crystal	symmetry	system	functional	remark	result
Th3P4-type trihafnium tetranitride	-	Ir-for-Hf substitution, 1 out of 12	PBEsol	-	ΔE_sub 7.29 eV
Cs2CaF4	I4/mmm	(001) surface plane, 14.7 Å thick	LDA	-	ionization energy 6.05 eV
Cr3Si-type Nb3Rh	-	Mo-for-Rh substitution, 1 out of 8	r2SCAN	doubtful	ΔE_sub 1.17 eV
Ba2LaTaO6	R-3	Sb-for-Ta substitution, 1 out of 4	rSCAN	doubtful: it includes the strain energy of another functional's geometry	ΔE_sub 4.92 eV
Zr3PtNi2Zn3	P31m	neutral Zr vacancy, 27-atom cell	r2SCAN	-	electronic DOS in a window of about ±0.4 eV centered on the Fermi energy 0.666 states/eV per atom
Co4Ni	Immm	-	LDA	-	net spin moment 1.46 μ_B/atom
BaCuSn	P6_3/mmc	neutral Ba-site vacancy, 24-atom cell, μ_i = μ_i(pure element)	HSE06	doubtful: it includes the strain energy of another functional's geometry	defect formation enthalpy ΔH_f 3.81 eV
Fe3PdNi6	P2_1/m	-	PBEsol	-	lowest q = 0 optical phonon frequency ν_opt (minus sign if imaginary) 103.3 cm-1